First-principles data

According to r²SCAN, neutral bromine on the carbon site in monoclinic YCBr (C2/m, No. 12) (supercell size: 24 atoms) has an electronic density of states near the Fermi level (within about 0.4 eV) of 0.202 states/eV per atom.

According to PBEsol, the (11-20) surface of NiAs-type NiBi (P63/mmc) (8.2 Å film) has an electronic density of states near the Fermi level (within about 0.4 eV) of 0.674 states/eV per atom.

At the optB88-vdW level, Bi substituting for Se (site 3 of 3) in TiSSe (P3m1) (1 in 12) shows an electronic density of states near the Fermi level (within about 0.4 eV) of 0.360 states/eV per atom.

At the PBE level, copper shows an electronic density of states near the Fermi level (within about 0.4 eV) of 0.276 states/eV per atom.